formula; case; method; remark; result
F-exchanged Si(110):H (one H per top Si atom) with 9.6 H per nm² converted to F; reaction H(surface) + HF(g) → F(surface) + H2(g), 1.25 nm² cell; HSE06//r2SCAN+rVV10; r2SCAN+rVV10 missed its lab check on metals; "mean energy change of the reaction on going from zero to this coverage -0.74 eV; average ΔE of reaction over the coverage range from 7.2 per nm² to the present coverage -0.66 eV"
H adsorbed on clean Al(100), coverage 3.1 nm⁻²; reaction H(g) → H(surface), 1.27 nm² cell; rev-vdW-DF2//r2SCAN+rVV10; r2SCAN+rVV10 missed its lab check; mean energy change of the reaction on going from zero to this coverage -2.39 eV